Computed values

Within PBEsol on rescaled r2SCAN geometries, a freestanding 1.76 nm (11-20) film of NTa (space group P-6m2, hexagonal) (12-atomic-layer-thick film) is found to have a density of states at the Fermi level of 0.234 states/(eV atom).
the gas-phase reaction PH3 + HF → PH2F + H2 was studied in PBE0-D3(BJ), where its ΔrH(298 K) equals 20.4 kJ/mol and its reaction entropy change at 298 K, 1 bar equals -10 J/(mol K).
Within transition-state theory on ωB97M-V//r2SCAN+rVV10, the reaction [C2H3O2]* + Mo(CO)6 → [C2H3O2]Mo(CO)5* + CO at a full inhibitor layer of acetic acid (bound by AcOH + OH* → C2H3O2* + H2O; 3.4 per nm²), less one molecule per cell, on a-SiO2 with an OH site density of 4.1 sites/nm² (A = 1.45 nm², P = 10 Pa) (remark: not checked against measurements; one patch of a glass that a learned potential made; the slab has a lower form; with estimated vibrations) is found to have a log10(r_net / s⁻¹) per site at 150 °C, competing reactions neglected of -9.0, a log10(r_net / s⁻¹) per site at 250 °C, competing reactions neglected of -7.2 and a log10(r_net / s⁻¹) per site at 350 °C, competing reactions neglected of -5.9.
Within r2SCAN+rVV10 with HSE06 band edges, Al incorporated on the Mo sublattice (Al_Mo) in molybdenite (MoS2) (space group P63/mmc, hexagonal) (each chemical potential set to the energy per atom of the pure element) (remark: not checked against measurements) is found to have a midgap formation energy of 2.82 eV and a stable charge state q at midgap E_F of -1 e.
the ionizing electron–Rh(SiH3)(CO)2 collision in the gas phase that yields the Rh(CO)2 cation, a neutral SiH3 fragment and 2 free electrons was studied in CCSD(T)//ωB97X-D3(BJ) (remark: not checked against measurements; a ground state's spin is unsure), where its 0 K thermochemical threshold energy equals 10.79 eV.
CNH(ads) → CN(ads) + H(ads) on Al-terminated Al3Ti(110) was studied in optB88-vdW//rev-vdW-DF2 (remark: not checked against measurements), where its Δ_rE for separately adsorbed species equals -0.14 eV.
Within PBE0-D3(BJ), gaseous AlF3(NHMe2) is found to have a molecular dipole moment of 6.37 D, an E_HOMO of -9.85 eV, a calculated energy difference between the LUMO and the HOMO of 9.16 eV, a zero-point vibrational energy of 274.1 kJ/mol, an absolute entropy at 298 K (standard state) of 391 J/(mol K) and a calculated harmonic wavenumber of the strongest IR absorption band of 867 1/cm.
the surface step cyclo[CH(SiCl2)CHCHCHCH]* → cyclo[CH(SiCl)CHCHCHCH]* + Cl* on the Si-terminated C54-TiSi2(111) surface was studied in r2SCAN+rVV10//rev-vdW-DF2 (remark: the same calculation in rev-vdW-DF2 missed its lab check), where its transition-state energy relative to the adsorbed reactant equals 0.21 eV.
Within HSE06 on r2SCAN geometries, 3C-SiC (F-43m) with As on 3.12% of the C sites (1.5×10²¹ cm⁻³) (periodic array of neutral dopants, at the undoped r2SCAN lattice, no spin-orbit coupling) (remark: this method missed its lab check) is found to have a m*_e,opt of the undoped host in the RBA at matched carrier density of 0.362 m_e and an unscreened Drude plasma frequency of the pure host with equivalent rigid-band electron doping of 2.40 eV.
Within optB88-vdW//rev-vdW-DF2, CH3NC(CH3)NCH on the Al/Ni-terminated (110) surface of NiAl (remark: the same calculation in rev-vdW-DF2 missed its lab check) is found to have an energy of formation from CH4(g), NH3(g) and H2(g) of 4.21 eV.
Within ωB97M-V//r2SCAN+rVV10, the reaction N-H* + HfBr4 → N-HfBr3* + HBr (first ligand exchange) on β-Si3N4(0001) with 6.0 NH2 and 6.0 NH per nm² (1.50 nm² cell) (remark: not checked against measurements) is found to have a reaction energy ΔE, separated reactants → separated products of -0.31 eV, a best-site reaction energy including product desorption, from separated reactants to separated products (best of the sites found) of -1.03 eV, a reaction energy from separated reactants to adsorbed products, before desorption of -0.86 eV and an E_des of the gaseous product of 0.55 eV.
Within HSE06 on r2SCAN geometries, an O atom (neighbours Zn at 1.90 Å (which has 3 O), Zn at 2.01 Å (4 O), In at 2.11 Å (4 O), In at 2.33 Å (6 O); 2.67 Å from the defect) at an O vacancy (charge +1; the missing O was bonded to 2 In and 2 Zn; nearest metals In at 2.1 Å, Zn at 2.2 Å, In at 2.3 Å, Zn at 2.5 Å and Zn at 3.5 Å) in amorphous indium gallium zinc oxide with an atomic ratio of In:Ga:Zn = 2:1:1 (remark: not checked against measurements; a learned potential made the glass; it may ionize in a larger cell; this form is never the stable one in HSE06) is found to have a ¹⁷O isotropic hfcc of -83.0 MHz, a principal ¹⁷O hyperfine coupling constant of smallest magnitude of -73.0 MHz, a principal ¹⁷O HFCC (middle in magnitude) of -73.0 MHz and a principal value of A(¹⁷O) with the largest magnitude of -103 MHz.